Calculated properties

- diamond cubic silicon [Fd-3m, cubic], substitutional rhodium, lowest-energy configuration for each charge state: DD-r²SCAN isotropic elastic dipole in charge state +1 with the Fermi level at the VBM (positive for lattice expansion) -2.0 eV